Calculated properties

According to PET-OMat-S (machine-learned potential), ScTiGe in No. 129 has a formation energy of -0.7 eV atom⁻¹.

According to PET-OMAD-S (machine-learned potential), NiAs-type aluminum arsenide has a formation energy of -0.3 eV atom⁻¹. Experimentally, AlAs (cubic, F-43m) has a formation enthalpy of -116.3 kJ/mol (298 K).